Calculated properties

TiAlN₂ (I4₁/amd), rhodium on the nitrogen site (RhN), ordered phase of the alloy / optB86b-vdW on r2SCAN geometries (remark: not checked against measurements) / E_sol(Rh) vs. bulk Rh and N₂ 7.91 eV
non-crystalline In-Zn oxide of metal composition In:Zn = 2:1, O atom (neighbours Zn at 1.91 Å (which has 5 O), Zn at 1.92 Å (4 O), In at 2.24 Å (4 O); 3.1 Å from the defect) at an O vacancy (charge 0; the missing O was bonded to 3 In; nearest metals In at 1.3 Å, In at 1.7 Å, In at 3.4 Å, Zn at 3.5 Å and In at 3.5 Å) / HSE06 on r2SCAN geometries (remark: such values missed their lab check; a learned potential made the glass; the structure isn't a minimum in HSE06; it may ionize in a larger cell; includes a lasting rearrangement of the glass) / ¹⁷O quadrupolar coupling constant C_Q 2.73 MHz / asymmetry parameter of the nuclear quadrupole interaction 0.32
B-niobium pentoxide, cobalt on the niobium site (CoNb) / r2SCAN with HSE06 band edges (remark: a further charge may be stable; the carriers may be the host's own; a charge may not be stable; this method missed its lab check) / max. stable charge state q 6 e
amorphous oxide with a metal composition of In:Ga:Zn = 5:1:6, Ga atom (bonded to 4 O at 1.82 to 1.87 Å), melt-quench model no. 7, without defects / LAK on r2SCAN geometries (remark: such values missed their lab check; a learned potential made the glass) / NQCC C_Q for Ga-71 -6.3 MHz
bare Ru(0001), band of the in-plane vibration of H bonded to three Ru (2 modes per cell) at the reacting site after the step RuCp2 → C10H9Ru* + H* (RuCp2 dissociates at a C-H bond of a ring), 1.0 nm² cell / r2SCAN+rVV10 (remark: such values missed their lab check in r2SCAN+rVV10; the product may have lower forms) / intensity-weighted average harmonic wavenumber 815 cm-1 / harmonic frequency of the deuterated isotopologue (D replacing H) 578 cm-1
Ga interstitial in a-LaAlO₃, charge state q = 0, lowest-energy site per supercell, averaged over supercells / HSE06 on r2SCAN geometries (remark: not checked against measurements; a learned potential made the glass; charge or spin leaves the guest in some cells) / solution energy relative to a free gallium atom -0.26 eV
HZO (Pc), gallium-tantalum pair (GaHf–TaHf), polar orthorhombic phase, Hf and Zr in alternate (001) planes, charge +1, spin 1/2, about C1 symmetry, nucleus: Hf with 7 O at 2.03 to 2.37 Å, 2.37 Å from the atom with the most spin / PBEsol on HSE06 geometries (remark: a lower, rearranged state exists; the isotropic part lacks core polarization) / isotropic component of the ¹⁷⁷Hf hyperfine tensor -10.1 MHz / dipolar ¹⁷⁷Hf hyperfine coupling constant T (A∥ = a_iso + 2T) 0.36 MHz
one H sitting in an O vacancy of amorphous In-Ge oxide having In:Ge = 5:1, average over sites / HSE06 (relaxed in HSE06) (remark: a learned potential made the glass; not checked against measurements) / vacancy-filling energy per H relative to H₂ gas, with charge 0 empty and +1 filled and the Fermi energy at the conduction-band minimum (negative if favorable) -0.43 eV / vacancy-filling energy per H relative to H₂ gas, with charge +2 empty and +1 filled and the Fermi energy at the conduction-band minimum (negative if favorable) -0.15 eV